* hydroxylated monoclinic HfO2(001), with 7.6 bridging OH per nm², then modified (OH replaced by F: 0.9 per nm²), recoil ejection of Hf from the surface, kick along the outward normal to the Hf atom, which has 5 Hf-O and 1 Hf-F bonds to the surface and lies 1.75 Å below the highest atom, 1.06 nm² cell at 0 K, one trajectory after a recoil of 17.22 eV, the departing fragment being the kicked atoms with any ligands that hung on them, less any that have broken away: r²SCAN molecular dynamics (remark: may be off, as the trajectory didn't conserve energy well) force pulling the departing fragment back at t = 13.3 fs 7.14 eV/Å, force pulling the departing fragment back at t = 25.3 fs 5.80 eV/Å, force pulling the departing fragment back at t = 40.3 fs 4.88 eV/Å, force pulling the departing fragment back at t = 58.3 fs 3.20 eV/Å, force pulling the departing fragment back at t = 77.8 fs 5.61 eV/Å, force pulling the departing fragment back at t = 103.3 fs -0.51 eV/Å
* OH-bearing amorphous SiO2 in reconstructed form, with HF added at 0.7 per nm², recoil ejection of Si(OH)2 from the surface, simulated at 0 K in a 1.45 nm² cell, one trajectory: Si(OH)2 (2 Si-O bonds to the surface, Si 2.52 Å below the highest atom) kicked as a whole along the outward normal with 16.64 eV, the departing fragment being the kicked atoms plus any ligands held on them, less any that have broken away: r²SCAN molecular dynamics (remark: a learned potential made the glass) force pulling the departing fragment back at t = 7.54 fs 6.17 eV/Å, force pulling the departing fragment back at t = 15.09 fs 6.76 eV/Å, force pulling the departing fragment back at t = 24.29 fs 6.05 eV/Å, force pulling the departing fragment back at t = 36.28 fs 3.10 eV/Å, force pulling the departing fragment back at t = 48.28 fs 2.35 eV/Å, force pulling the departing fragment back at t = 63.28 fs 3.32 eV/Å